Simulation summary

According to rev-vdW-DF2//r²SCAN+rVV10, the etch step (*Si)2(*SiH)SiH + H(g) → (*Si)2SiH2 + *SiH• (H• breaking the Si-Si dimer bond; biaxially strained by -2%) on (2×1) Si(100) with one hydrogen atom chemisorbed on each atom of the surface dimers (1.14 nm² cell) (remark: not checked against measurements) has a reaction energy from separated reactants to product of -1.31 eV.